DFT results

neodymium bismuth oxide (Nd2BiO) (space group P4/nmm) | r2SCAN meta-GGA | crystal density: 8.53 g/cm3 | energy above the lowest-energy combination of other phases: 17 meV per atom | DOS at EF: 0.41 per eV per atom
Lu3Ge2Si2 (space group Immm) | r2SCAN meta-GGA | crystal density: 8.77 g/cm3 | energy above the lowest-energy combination of other phases: 42 meV per atom | crystal binding energy relative to isolated atoms: 5.00 eV per atom | DOS at EF: 0.27 per eV per atom
yttrium telluride (YTe) (space group Cmcm) | r2SCAN meta-GGA | crystal density: 6.19 g/cm3 | energy above the lowest-energy combination of other phases: 159 meV per atom | crystal binding energy relative to isolated atoms: 4.59 eV per atom | DOS at EF: 0.32 per eV per atom
calcium lanthanum bismuth telluride (Ca2LaBiTe2) (space group P-3m1) | rev-vdW-DF2 | crystal density: 5.64 g/cm3 | energy above the lowest-energy combination of other phases: 54 meV per atom
lutetium bismuth molybdenum oxide (Lu7BiMo4O24) (space group P1) | r2SCAN+U | crystal density: 8.42 g/cm3 | energy above the lowest-energy combination of other phases: 16 meV per atom
TaW2B (space group Cmcm) | r2SCAN meta-GGA | crystal density: 16.79 g/cm3 | energy above the lowest-energy combination of other phases: 134 meV per atom | crystal binding energy relative to isolated atoms: 7.84 eV per atom | DOS at EF: 0.39 per eV per atom
CuCr2P2N5 (space group Cmc2_1) | r2SCAN+rVV10 | crystal density: 4.92 g/cm3 | energy above the lowest-energy combination of other phases: 168 meV per atom | crystal binding energy relative to isolated atoms: 4.70 eV per atom
yttrium germanide (Y5Ge6) (space group Cmmm) | r2SCAN meta-GGA | crystal density: 5.95 g/cm3 | energy above the lowest-energy combination of other phases: 45 meV per atom | crystal binding energy relative to isolated atoms: 4.85 eV per atom | DOS at EF: 0.38 per eV per atom
Nb3BN (space group R-3) | r2SCAN meta-GGA | crystal density: 7.63 g/cm3 | energy above the lowest-energy combination of other phases: 187 meV per atom | crystal binding energy relative to isolated atoms: 6.84 eV per atom | DOS at EF: 0.49 per eV per atom
CaGa2O4 (space group P21/c) | r2SCAN meta-GGA | crystal density: 4.37 g/cm3 | energy above the lowest-energy combination of other phases: 1 meV per atom | crystal binding energy relative to isolated atoms: 5.19 eV per atom
copper tungsten oxide (Cu6WO12) (space group R-3) | r2SCAN meta-GGA | crystal density: 5.95 g/cm3 | energy above the lowest-energy combination of other phases: 205 meV per atom | crystal binding energy relative to isolated atoms: 4.22 eV per atom
Ba5AgBi3 intermetallic (space group P6_3/mcm) | r2SCAN+rVV10 | crystal density: 6.53 g/cm3 | energy above the lowest-energy combination of other phases: 4 meV per atom | crystal binding energy relative to isolated atoms: 3.46 eV per atom
strontium beryllium iodide (SrBeI4) (space group Pnna) | r2SCAN+rVV10 | crystal density: 4.68 g/cm3 | energy above the lowest-energy combination of other phases: 10 meV per atom | crystal binding energy relative to isolated atoms: 3.21 eV per atom
ClO3F (space group R3m) | r2SCAN+rVV10 | crystal density: 2.16 g/cm3 | energy above the lowest-energy combination of other phases: 80 meV per atom | crystal binding energy relative to isolated atoms: 2.34 eV per atom; vs expt.: ClO3F (tetragonal): density = 2.18 g/cm³ (at liquid air temperature, X-ray diffraction)
magnesium aluminum fluoride (Mg2AlF7) (space group C2/m) | r2SCAN meta-GGA | crystal density: 2.85 g/cm3 | energy above the lowest-energy combination of other phases: 79 meV per atom | crystal binding energy relative to isolated atoms: 5.09 eV per atom
copper selenide (Cu2Se) (space group P2_1/c) | r2SCAN+rVV10 | crystal density: 6.97 g/cm3 | energy above the lowest-energy combination of other phases: 31 meV per atom | crystal binding energy relative to isolated atoms: 3.78 eV per atom; vs expt.: Cu2Se (cubic, Fm-3m): density = 6.749 g/cm³ (303 K); Cu2Se (phase not stated): cohesive energy = 3.34 eV per atom (heats of formation)